First-principles data

| Crystal | Symmetry | System | Theory | Remark | Result |
|---|---|---|---|---|---|
| TiRuO4 | P-421m | - | PBEsol | - | volume 10 Å³ per atom |
| K2TiF6 | P-3m1 | - | HSE03 | - | theoretical band gap 6.7 eV |
| MoNiP2 | P-3m1 | -0.8% equibiaxial strain in (0001) | PBEsol | - | strain normal to the (0001) plane 0.681 % |
| InGaAs2 | Cm | - | LDA | - | volume 25 Å³ per atom |
| YAuCu4 | F-43m | +3% biaxial strain in the (001) plane | PBE | - | density 9.562 g/cm³; mean distance to the nearest neighbour 2.634 Å; shortest distance from Y to its first shell of neighbours 2.932 Å; longest distance from Y to its first shell of neighbours 3.126 Å; strain normal to the (001) plane -3.143 % |
| Mn6ZnSnC2 | P4/mmm | - | PBEsol | - | volume 11 Å³ per atom |
| TaNbSe8 | P422 | - | PBE | - | density of states within about 0.2 eV of the Fermi level 0.262 states/eV per atom |
| SnSi5 | Imm2 | - | GFN1-xTB (tight binding) | - | elastic Debye temperature 416.6 K |
| MgGeP2 | Pna21 | - | r2SCAN | - | volume 22 Å³ per atom |
| Pb2CdI6 | P3m1 | - | rev-vdW-DF2 | - | energy of formation -0.9 eV per atom |
| CuNiO4 | - | freestanding sheet, ε_biax = +3% in plane | PBEsol | - | work function 7.6 eV |
| WMoS4 | - | freestanding sheet, ε_biax = +4% in plane | PET-OMat-S (machine-learned potential) | without LO-TO splitting | top optical phonon 427 cm⁻¹ |